DFT results

[RPBE//rev-vdW-DF2] transfer of one oxygen atom from HCOOH* to the surface, leaving CHOH*, on Ir(211) initially covered with 1.6 EtCp groups/nm², 1.82 nm² cell (remark: the clean surface's cell may differ in width): transition-state energy relative to that on the clean surface, both referenced to the gas phase = 0.03 eV